Computed values

We ran PBEsol on La1 Sb1 Sc1 in I4/mmm, #139 and found that its V/N is 28 Å³ per atom. We ran r2SCAN+rVV10 on Ag1 B1 Se2 in I-42d, #122 and found that its calculated density is 6.09 g/cm3, its E_compound − E_competing phases is 45 meV atom⁻¹ and its cohesive energy is 3.85 eV atom⁻¹. We ran r2SCAN, of the electrons alone on Br2 Nb1 S2 in C2/m, #12 and found that its linear birefringence is 0.473 and its refractive index n is 2.336. When In6 Sr1 in P4/nbm, #125 is calculated with r²SCAN, the V/N is 28 Å³ per atom.